Computed values

[r²SCAN+rVV10] amorphous SiO2 with a surface OH density of 4.1 nm⁻², etch step (*O)2SiF2 + HF(g) + MeOH(g) → (*O)SiF3 + *OH + CH3OH(g) (HF breaking the Si-O back bond, with MeOH as the proton's relay; once the site has reacted with 1 HF), at the silicon atom that originally has 1.57 and 1.58 Å Si-F bonds and 1.60 and 1.61 Å Si-O bonds, losing the 1.61 Å bond, 1.45 nm² per cell (remark: not checked against measurements; one patch of a glass that a learned potential made; one site of one small amorphous model; the surface is metastable, as it has a lower form): co-adsorption energy of both molecules before reaction (negative if bound) = -1.63 eV, reaction energy (from the separated reactants to the separated products) = -0.66 eV, reaction energy (from the separated reactants to the adsorbed products, before desorption) = -1.31 eV, desorption energy of the gaseous product = 0.65 eV